compound & space group & system & method & remark & result & measured \\
\hline
calcite-type InBO3 & - & - & revTPSS & - & formation energy -2.0 eV/atom & - \\
monoclinic YTaO4 & P2_1, no. 4 & (100) face, film thickness 15.3 Å & DFT-PBEsol & - & ionization potential 6.8 eV & - \\
monoclinic Nb2Se3 & P2_1/m, no. 11 & - & RPBE & - & density of states within about 0.2 eV of the Fermi level 0.495 states/eV per atom & - \\
trigonal ordered Sn0.375Si0.625 & P3m1, no. 156 & - & DFT (LDA) & - & density of states within about 0.4 eV of the Fermi level 0.167 states/eV per atom & - \\
InGaSeTe & - & sheet & DFT-PBE & doubtful & ionization potential 4.8 eV & - \\
rock-salt PbTe & Fm-3m, no. 225 & (110) face, film thickness 9.1 Å & DFT (LDA) & - & theoretical band gap 0.8 eV & bulk PbTe (NaCl type, Fm-3m): band gap 0.29 eV (at L) \\
γ-GaSe & R3m & P substituting for Se (site 2 of 2), 1 in 14 & PBE+D3(BJ) & - & substitution energy 1.3 eV & - \\
GaAl3O6 & R3 & Cl substituting for O (site 1 of 2), 1 in 24 & DFT-PBEsol & - & lattice constant a 4.927 Å; lattice constant c 13.33 Å; mean distance from the doped site to its 4 nearest neighbours 2.272 Å; change in volume per atom 4.916 % & - \\
orthorhombic TaWN2 & Pmm2, no. 25 & C(N) (next to 2 Ta and 4 W), dopant: C, 16.7% & DFT-PBE & - & density of states within about 0.4 eV of the Fermi level 0.315 states/eV per atom & - \\
orthorhombic CuAl4 & Immm, no. 71 & neutral V(Al) (next to 11 Al and 1 Cu), Al-rich environment, 35 atoms per supercell & PET-OMAD-S (machine-learned potential) & - & formation energy 0.5 eV & - \\
orthorhombic Ti4W2NbMoSi8 & Amm2, no. 38 & - & DFT-PBEsol & doubtful: it includes the strain energy of another functional's geometry & formation energy -0.4 eV/atom & - \\
rhombohedral ordered Cd0.5Zn0.5Te & R3m, no. 160 & (11-20) face, film thickness 9.0 Å & PW91 & - & electron affinity 3.7 eV & - \\
Ba2SrSn3O9 & P4/mmm & Ga substituting for Sn (site 1 of 2), 1 in 6 & DFT-PBEsol & - & lattice constant a 4.085 Å; lattice constant c 12.24 Å; mean distance from the doped site to its 6 nearest neighbours 2.001 Å; change in volume per atom -1.472 % & - \\
rock-salt ZrN & Fm-3m, no. 225 & (001) face, film thickness 6.9 Å & DFT (LDA) & doubtful: it includes the strain energy of another functional's geometry & surface energy 1.8 J/m2 & - \\
HfZrGeSi3 & C2 & - & DFT-PBE & doubtful: it includes the strain energy of another functional's geometry & energy of mixing from Hf2GeSi3 and Zr2GeSi3 in the C2 structure -0.076 meV/atom & - \\
wurtzite GaP & P6_3mc, no. 186 & (11-20) face, film thickness 5.7 Å & WC & - & surface energy 0.8 J/m2 & GaP (zinc-blende, F-43m): surface energy 1.9 J/m² ((110) face) \\